Within PBE, the cadmium zinc oxide CdZnO2 (space group P3m1) is found to have a volume of 14.5 Å³ per atom. Co15Al4 (space group P4/mmm) was studied in EAM (force field), where its volume equals 10.5 Å³ per atom. TiWRu2 intermetallic (space group P4/mmm) (biaxially strained by -4.5% in the (001) plane) was studied in MACE-MPA-0 (machine-learned potential), where its volume equals 13.9 Å³ per atom. Within LDA, TiVSi4 (space group F222) is found to have a volume of 12.9 Å³ per atom.